Calculated properties

near-interface Ge_Ga with added H in a-SiO2/a-InGaZnO4 (model 2), 4.1 Å deep in a-InGaZnO4, measured from interface 1 by DFT-HSE06 (remark: one site in one model) → net spin moment (charge state +2) 0.00 μB
OH-substituted 1T-SnS2 single layer, OH on the S sublattice, free-standing by DFT-HSE06 (remark: a carrier spreads over the cell; such sites, shapes and spins missed their lab check) → net spin moment (charge 0) 1 μB